DFT results

According to GGA-PBEsol, Cs3Bi2Br9 (P-3m1) (+4.5% uniaxial strain along [1-100]) has a directional harmonic mean hole mass ⟨1/mh*⟩⁻¹ of 1.053 mₑ, a strain energy of 2.846 meV per atom and a σ_uniaxial (tensile > 0) of 0.508 GPa.
According to PET-OMAD-S (machine-learned potential), defect chalcopyrite zinc thiogallate ([100] axis strained uniaxially by -1%) has a strain energy of 0.302 meV per atom and a σ_uniaxial (tensile > 0) of -0.475 GPa.